DFT results

When AsTaO4 (Cm) is calculated with r²SCAN, the calculated energy band gap is 2.87 eV.